With r²SCAN with the coupling to phonons, we obtain for Pd5BH4 (R-3m) a Sommerfeld constant γ from r2SCAN of 8.05 mJ/(mol K²). With r²SCAN with the coupling to phonons, we obtain for Ac3ThBi4 (R-3m) a Sommerfeld constant γ from r2SCAN of 7.54 mJ/(mol K²). Calculations on ThHg3 (P63/mmc) with r²SCAN with the coupling to phonons yield a Sommerfeld constant γ from r2SCAN of 6.88 mJ/(mol K²). Calculations on CaYTe2 (P4/nmm) with r²SCAN with the coupling to phonons yield a Sommerfeld constant γ from r2SCAN of 4.77 mJ/(mol K²). With r²SCAN with the coupling to phonons, we obtain for Ir4Si5 (P21/m) a Sommerfeld constant γ from r2SCAN of 3.82 mJ/(mol K²). With r²SCAN with the coupling to phonons, we obtain for Hf6NbN8 (Fm-3m) a Sommerfeld constant γ from r2SCAN of 20.65 mJ/(mol K²). With r²SCAN with the coupling to phonons, we obtain for Th4OsCSb2 (P-3m1) a Sommerfeld constant γ from r2SCAN of 14.00 mJ/(mol K²). With r²SCAN with the coupling to phonons, we obtain for Ac3Os (R-3c) a Sommerfeld constant γ from r2SCAN of 6.25 mJ/(mol K²). With r²SCAN with the coupling to phonons, we obtain for YZr6NbN8 (Fm-3m) a Sommerfeld constant γ from r2SCAN of 25.80 mJ/(mol K²). With r²SCAN with the coupling to phonons, we obtain for NdTh4As5 (I4/m) a Sommerfeld constant γ from r2SCAN of 16.70 mJ/(mol K²). With r²SCAN with the coupling to phonons, we obtain for Y2PaRu2 (Fdd2) a Sommerfeld constant γ from r2SCAN of 28.97 mJ/(mol K²). Calculations on Zr2O3 (P42/nmc) with r²SCAN with the coupling to phonons yield a Sommerfeld constant γ from r2SCAN of 2.84 mJ/(mol K²). With r²SCAN with the coupling to phonons, we obtain for LaThRu2As2O2 (P4mm) a Sommerfeld constant γ from r2SCAN of 4.96 mJ/(mol K²). Calculations on Na2LiMgB6C6 (Cm) with r²SCAN with the coupling to phonons yield a Sommerfeld constant γ from r2SCAN of 15.20 mJ/(mol K²). Calculations on Zr2TaNb6Pb (P4/mmm) with r²SCAN with the coupling to phonons yield a Sommerfeld constant γ from r2SCAN of 54.77 mJ/(mol K²). Calculations on BeTaTe (Cmcm) with r²SCAN with the coupling to phonons yield a Sommerfeld constant γ from r2SCAN of 5.07 mJ/(mol K²). With r²SCAN with the coupling to phonons, we obtain for SrPd2Ge (R-3m) a Sommerfeld constant γ from r2SCAN of 6.95 mJ/(mol K²). Calculations on Nb2Ge (Fddd) with r²SCAN with the coupling to phonons yield a Sommerfeld constant γ from r2SCAN of 8.94 mJ/(mol K²). Calculations on AcBi2 (C2/m) with r²SCAN with the coupling to phonons yield a Sommerfeld constant γ from r2SCAN of 4.16 mJ/(mol K²). With r²SCAN with the coupling to phonons, we obtain for D022 TaPt3 a Sommerfeld constant γ from r2SCAN of 3.90 mJ/(mol K²). Calculations on RaAg (Cmcm) with r²SCAN with the coupling to phonons yield a Sommerfeld constant γ from r2SCAN of 4.06 mJ/(mol K²). With r²SCAN with the coupling to phonons, we obtain for HfTa2Nb5 (R3m) a Sommerfeld constant γ from r2SCAN of 48.47 mJ/(mol K²). Calculations on Ti4SiN3 (P63/mmc) with r²SCAN with the coupling to phonons yield a Sommerfeld constant γ from r2SCAN of 12.99 mJ/(mol K²). Calculations on Zr2InN (P63/mmc) with r²SCAN with the coupling to phonons yield a Sommerfeld constant γ from r2SCAN of 5.51 mJ/(mol K²).